| crystal | space group | theory | result |
|---|---|---|---|
| BBeLiO3 | #9 | DFT (r2SCAN) | electronic permittivity by r2SCAN 2.84 |
| La2HfO4Cl2 | I4/mmm | hybrid DFT (HSE06) | theoretical least direct gap 5.86 eV; density 6.23 g/cm³; energy above competing phases 143 meV/atom |
| F8MnSb | #5 | r²SCANh | theoretical least direct gap 3.92 eV; density 4.16 g/cm³ |
| FeTa2 | #70 | DFT (PBE) | energy of formation -0.12 eV per atom |
| U3Fe3Sb4 | I-43d | DFT (PBE) | energy of formation -0.28 eV per atom |
| NiScZr | #69 | DFT (PBE) | energy of formation -0.31 eV per atom |
| BaAu2O2 | I41/amd | DFT (r2SCAN) | density 9.76 g/cm³; energy above competing phases 73 meV/atom; cohesive energy 4.16 eV/atom |
| AlSbTe | Pmc21 | r²SCANh | theoretical least direct gap 2.28 eV; density 4.35 g/cm³ |